Simulation summary

Formula	Case	Functional	Remark	Change in E_ads with respect to the pristine surface (positive = less strongly bound) [eV]
Ru(Me-amd)2(CO)2 adsorbed on Ru(0001) precovered with 4.4 C2H5 per nm²	1.59 nm² cell, Me-amd: N,N'-dimethylacetamidinate	optB88-vdW//rev-vdW-DF2	the same calculation in rev-vdW-DF2 missed its lab check on clean surfaces; the layer rearranges into a higher form than its reference, and a lower one may exist; the search may have missed a lower arrangement of the layer; it binds differently on the clean surface	2.41